Simulation summary

1. Mg4Ga2N (space group I41/amd): GGA-PBEsol E_f -0.41 eV atom⁻¹
2. Sc4Pd3 (space group R-3m): GGA-PBEsol E_f -0.72 eV atom⁻¹
3. RbNbP2O8 (space group C2/m): HSE E_f -2.59 eV atom⁻¹
4. Fe4Co8SiGe3 (space group Pm-3m): r²SCAN E_f -0.28 eV atom⁻¹